| Formula | Symmetry | Case | Method | Remark | Result |
|---|---|---|---|---|---|
| NbMoO4 | I-4m2 | (100) surface, 6.0 Å film | r2SCAN | - | density of states N(E) averaged over approximately E_F ± 0.2 eV 0.469 states/eV per atom |
| RhPdZnAl | P4mm | - | HSE12s | - | density of states N(E) averaged over approximately E_F ± 0.2 eV 0.223 states/eV per atom; mean carrier speed at the Fermi energy 8.107 10⁵ m/s |
| Pd5 Zr3 | P4/mmm | (110) facet, 7.3 Å thick film | r2SCAN | - | density of states N(E) averaged over approximately E_F ± 0.2 eV 0.625 states/eV per atom |
| Ge3 La2 Zn6 | P-62m | (10-10) facet, 19.7 Å thick film | HSE06 | - | density of states N(E) averaged over approximately E_F ± 0.2 eV 0.194 states/eV per atom |
| Ca4 Mg1 | P-42_1c | (110) facet, 9.9 Å thick film | PBEsol | doubtful | density of states N(E) averaged over approximately E_F ± 0.2 eV 1.101 states/eV per atom |
| Nb1 Ni3 | P6_3/mmc | (10-10) facet, 8.8 Å thick film | r2SCAN | - | density of states N(E) averaged over approximately E_F ± 0.2 eV 0.485 states/eV per atom |
| Ba3 Ge4 | Immm | (010) facet, 10.0 Å thick film | HISS | - | density of states N(E) averaged over approximately E_F ± 0.2 eV 0.351 states/eV per atom |
| YAuSi | P63mc | (11-20) surface, 10.6 Å film | MVS | - | density of states N(E) averaged over approximately E_F ± 0.2 eV 0.290 states/eV per atom |
| Au4 Pd3 Y1 | I4/mmm | (100) facet, 6.1 Å thick film | HSE12 | doubtful | density of states N(E) averaged over approximately E_F ± 0.2 eV 0.234 states/eV per atom |
| S6 Sc5 | C2/m | (010) facet, 10.9 Å thick film | r2SCAN | - | density of states N(E) averaged over approximately E_F ± 0.2 eV 0.539 states/eV per atom |
| CoPt4Cu5 | P-1 | - | r2SCAN | - | density of states N(E) averaged over approximately E_F ± 0.2 eV 0.570 states/eV per atom; spin polarization near E_F -28.52 %; largest atomic spin magnetic moment 2.277 Bohr magnetons |
| Al1 Au8 | C2/m | - | r2SCAN | - | density of states N(E) averaged over approximately E_F ± 0.2 eV 0.273 states/eV per atom |